{"compound": "Sn2Mo2S5Se3", "space_group": "Cm", "system": "P substituting for S (next to 3 Sn), 1 in 15", "method": "HSEsol", "remark": "doubtful", "net spin magnetisation per cell [μ_B]": 0.000, "maximum atom-resolved spin moment [μ_B]": 0.228}